Calculations on S incorporated on the Sb sublattice (SSb) in Mn2SrSb2 (#164) (1 of 12 replaced) with MACE-MPA-0 (machine-learned potential) yield a substitutional energy of -1.23 eV.

Calculations on As incorporated on the Bi sublattice (AsBi) in BiZr6Sb (#200) (1 of 4 replaced) with r2SCAN yield a substitutional energy of -0.84 eV.

With HSE06, we obtain for Ti incorporated on the Hf sublattice (TiHf) in WNb3HfC5 (#160) (1 of 4 replaced) (remark: doubtful: the cells may differ in a second way, such as a distortion that only some of them made, so their differences needn't come from the stated change) a substitutional energy of 0.05 eV.

Calculations on Au incorporated on the Ag sublattice (AuAg) (site 4 of 5) in Al7Ag5 (#6) (1 of 10 replaced) with PBEsol yield a substitutional energy of -0.61 eV.

Calculations on Zn incorporated on the Ga sublattice (ZnGa) in GaRhHfMg (#216) (1 of 8 replaced) with PET-MAD-S 1.6 (machine-learned potential) yield a substitutional energy of 0.15 eV.

With PBEsol, we obtain for Te incorporated on the Se sublattice (TeSe) in La2AsSe (#123) (1 of 8 replaced) a substitutional energy of 1.06 eV.

Calculations on Bi incorporated on the Te sublattice (BiTe) in Mg2TeCl2 (#166) (1 of 7 replaced) with rVV10 yield a substitutional energy of 2.05 eV.

With PBEsol, we obtain for Nb incorporated on the Si sublattice (NbSi) in chalcopyrite MgSiP2 (1 of 10 replaced) a substitutional energy of 1.18 eV.